First-principles data

C15 HfMo2 | r2SCAN | shear modulus 71 GPa | Young's modulus 192 GPa
MoTeS (P-3m1) | r2SCAN+rVV10 | shear modulus 22 GPa | Young's modulus 56 GPa
Ta4NbC4 (I4/m) | r2SCAN | shear modulus 180 GPa | Young's modulus 445 GPa
TiNbB4 (Immm) | r2SCAN | shear modulus 247 GPa | Young's modulus 572 GPa
ordered Cs0.75K0.25S (Immm) | r2SCAN+rVV10 | shear modulus 8 GPa | Young's modulus 22 GPa
Zr4Fe4Si7 (I4/mmm) | r2SCAN | shear modulus 116 GPa | Young's modulus 281 GPa
Lu3S4 (I4/mmm) | r2SCAN | shear modulus 57 GPa | Young's modulus 140 GPa
C15b Laves phase MgCu4Sn | r2SCAN | shear modulus 64 GPa | Young's modulus 162 GPa
Mn3OF5 (C2/m) | r2SCAN+U | shear modulus 35 GPa | Young's modulus 93 GPa
ordered Mg0.8Cd0.2Se (R3m) | r2SCAN | shear modulus 17 GPa | Young's modulus 46 GPa
AgHgCdAlS4 (I-4) | r2SCAN+rVV10 | shear modulus 17 GPa | Young's modulus 46 GPa
Pd2Cu5Ga (P4/mmm) | r2SCAN | shear modulus 65 GPa | Young's modulus 172 GPa
BiCuOSe (P4/nmm) | r2SCAN | shear modulus 33 GPa | Young's modulus 88 GPa; vs experiment: Young's modulus = 76.5 GPa (tetragonal, ZrSiCuAs type)
YAl2Si2 (P-3m1) | r2SCAN | shear modulus 46 GPa | Young's modulus 117 GPa
VCoSi (Pnma) | r2SCAN | shear modulus 122 GPa | Young's modulus 302 GPa
Sn2O(PO4)2 (C2/m) | r2SCAN | shear modulus 59 GPa | Young's modulus 148 GPa